Simulation summary

the lanthanum lutetium oxide(001) surface (Pnma, orthorhombic) (11.6 Å thick film) was studied in MACE-MPA-0+D3(BJ) (machine-learned potential), where its γ$_{surf}$ equals 1.54 J m-2.
the CdZnSe$_2$(010) surface (Pmc2$_1$, orthorhombic) (21.6 Å thick film) was studied in DFT (LDA), where its γ$_{surf}$ equals 0.43 J m-2.
the tantalum(V) oxide(110) surface (Cmmm, orthorhombic) (3.7 Å thick film) was studied in SevenNet-0+D3(BJ) (machine-learned potential), where its γ$_{surf}$ equals 0.76 J m-2.
the PdNiSi$_2$(010) surface (P2$_1$/m, monoclinic) (10.1 Å thick film) was studied in DFT-r2SCAN (remark: doubtful: it includes the strain energy of another functional's geometry), where its γ$_{surf}$ equals 1.72 J m-2.
the In$_2$AlPAs$_2$(010) surface (Cm, monoclinic) (4.1 Å thick film) was studied in DFT (LDA), where its γ$_{surf}$ equals 0.64 J m-2.
Within PET-OMAD-S (machine-learned potential), the (11-20) surface of Ga3Al2As5 (R3m) (6.1 Å film) is found to have a γ$_{surf}$ of 0.72 J m-2.
the BaSrF$_4$(11$\bar{2}$0) surface (R$\bar{3}$m, rhombohedral) (6.4 Å thick film) was studied in DFT-PBEsol (remark: doubtful: it includes the strain energy of another functional's geometry), where its γ$_{surf}$ equals 0.49 J m-2.
the TiMo(010) surface (Cmme, orthorhombic) (4.5 Å thick film) was studied in EAM (force field), where its γ$_{surf}$ equals 1.75 J m-2.
the aluminium nitride(10$\bar{1}$0) surface (8.1 Å thick film) was studied in MACE-MPA-0+D3(BJ) (machine-learned potential), where its γ$_{surf}$ equals 2.47 J m-2.
Within DFT-r2SCAN, the L10 NiCu(110) surface (P4/mmm, tetragonal) (3.5 Å thick film) (remark: doubtful: it includes the strain energy of another functional's geometry) is found to have a γ$_{surf}$ of 2.15 J m-2.
Within DFT-r2SCAN, the (110) surface of In (I4/mmm) (4.9 Å film) is found to have a γ$_{surf}$ of 0.46 J m-2. In experiments on In (I4/mmm), the mean surface energy is 0.63 J/m² (generally measured just below melting point).
The (10-10) surface of ZrRe2 (P63/mmc) (13.7 Å film) was studied in DFT-PBE, where its γ$_{surf}$ equals 2.68 J m-2.